{"formula": "amorphous GeSe", "case": "reaction Ge-Se + H2 → Ge-H + H-Se of one molecule with one Ge-Se bond, at one 2.4 Å bond picked as typical, with the attacked Ge bonded to 2 Se and 2 Ge, and the leaving Se to 2 Ge at an angle of 96° to the bond, with the molecule beside it, before it reacts", "xc": "r2SCAN+rVV10", "remark": "a learned potential made the glass", "distance from the attacked Ge to the leaving Se [Å]": 2.39, "distance from the attacked Ge to the molecule's attacking H [Å]": 3.96, "distance from the molecule's attacking H to the transferred H [Å]": 0.75, "distance from the leaving Se to the transferred H [Å]": 5.70}